- beta1-AlCu<sub>3</sub> (Fm-3m, No. 225), Si atom occupying an Al lattice site (Si<sub>Al</sub>), 1 in every 8 substituted: DFT-r2SCAN D(E) averaged from about 0.4 eV below to about 0.4 eV above E<sub>F</sub> 0.264 states/eV per atom
- YNaK<sub>2</sub>I<sub>6</sub> (R3, No. 146), Br atom occupying an I lattice site (Br<sub>I</sub>) (site 2 of 2), 1 in every 18 substituted: DFT-HSE06 calculated maximum gap around the Fermi energy 4.543 eV, calculated gap between the highest occupied and lowest unoccupied levels 4.543 eV